[LAK on r2SCAN geometries] amorphous In-Ga-Zn oxide (In:Ga:Zn = 1:4:1), H atom (neighbours Ga at 1.59 Å (which has 3 O), Ga at 1.92 Å (5 O); nearest O at 2.46 and 2.57 Å) at an O vacancy holding one H (charge 0; as H on metal; the missing O was bonded to 1 In and 3 Ga; nearest metals Ga at 1.8 Å, Ga at 2.0 Å, Ga at 2.4 Å, In at 2.5 Å and Ga at 3.3 Å) (remark: not checked against measurements; a learned potential made the glass; this form is never the stable one in HSE06): isotropic hyperfine constant A_iso of ¹H = 0.5 MHz, ¹H hyperfine interaction along the principal axis of weakest coupling = -0.1 MHz, ¹H HFCC (intermediate-magnitude principal component) = -0.4 MHz, largest-magnitude eigenvalue of the ¹H hyperfine matrix = 2.1 MHz
[HSE06 on r2SCAN geometries] amorphous-phase InGaZnO4, H atom (neighbours Zn at 1.65 Å (which has 3 O), Zn at 1.82 Å (3 O); nearest O at 2.68 and 2.74 Å) at an O vacancy holding one H (charge 0; as H on metal; the missing O was bonded to 1 In and 3 Zn; nearest metals Zn at 1.7 Å, Zn at 1.9 Å, Zn at 2.6 Å, In at 2.7 Å and Ga at 3.2 Å) (remark: not checked against measurements; a learned potential made the glass; this form is never the stable one in HSE06): isotropic hyperfine constant A_iso of ¹H = 3.6 MHz, ¹H hyperfine interaction along the principal axis of weakest coupling = 2.5 MHz, ¹H HFCC (intermediate-magnitude principal component) = 2.8 MHz, largest-magnitude eigenvalue of the ¹H hyperfine matrix = 5.6 MHz
[HSE06 on r2SCAN geometries] amorphous In-Ga-Zn oxide (In:Ga:Zn = 1:3:2), H atom (neighbours Ga at 1.56 Å (which has 3 O), Ga at 1.95 Å (3 O); nearest O at 2.52 and 2.66 Å) at an O vacancy holding one H (charge 0; as H on metal; the missing O was bonded to 2 Ga and 1 Zn; nearest metals Ga at 1.7 Å, Zn at 1.9 Å, Ga at 1.9 Å, Ga at 2.9 Å and Zn at 3.5 Å) (remark: not checked against measurements; a learned potential made the glass; this form is never the stable one in HSE06): isotropic hyperfine constant A_iso of ¹H = 102 MHz, ¹H hyperfine interaction along the principal axis of weakest coupling = 93.0 MHz, ¹H HFCC (intermediate-magnitude principal component) = 96.0 MHz, largest-magnitude eigenvalue of the ¹H hyperfine matrix = 116 MHz
[r2SCAN meta-GGA] gallium zinc oxide (amorphous, 5 Ga per 1 Zn), H atom (neighbours Zn at 1.93 Å (which has 4 O), Ga at 2.16 Å (4 O); nearest O at 2.29 and 2.40 Å) with the most spin in its sphere at interstitial H (charge 0; as H on metal; nearest metals Zn at 1.9 Å, Ga at 2.2 Å, Ga at 2.8 Å, Ga at 2.9 Å and Ga at 3.0 Å) (remark: a learned potential made the glass; this form is never the stable one in HSE06): isotropic hyperfine constant A_iso of ¹H = 1174 MHz, ¹H hyperfine interaction along the principal axis of weakest coupling = 1170 MHz, ¹H HFCC (intermediate-magnitude principal component) = 1174 MHz, largest-magnitude eigenvalue of the ¹H hyperfine matrix = 1180 MHz
[r2SCAN meta-GGA] gallium zinc oxide (amorphous, 2 Ga per 1 Zn), H atom (neighbours Zn at 1.68 Å (which has 3 O); nearest O at 2.55 and 2.87 Å) with the most spin in its sphere at interstitial H (charge 0; as H on metal; nearest metals Zn at 1.7 Å, Zn at 2.8 Å, Ga at 3.2 Å, Ga at 3.3 Å and Ga at 3.4 Å) (remark: a learned potential made the glass; this form is never the stable one in HSE06): isotropic hyperfine constant A_iso of ¹H = 968 MHz, ¹H hyperfine interaction along the principal axis of weakest coupling = 966 MHz, ¹H HFCC (intermediate-magnitude principal component) = 969 MHz, largest-magnitude eigenvalue of the ¹H hyperfine matrix = 970 MHz